formula, space group, case, theory, remark, result
trigonal Si3Ge2Sn(11-20) surface, P3m1, 4.0-Å-thick slab passivated with hydrogen, HSE06, -, theoretical smallest direct gap 2.758 eV
tetragonal PtNi4Al5(110) surface, P4/mmm, film 4.1 angstroms in thickness, PBE, doubtful: it includes the strain energy of another functional's geometry, surface energy 1.65 J/m2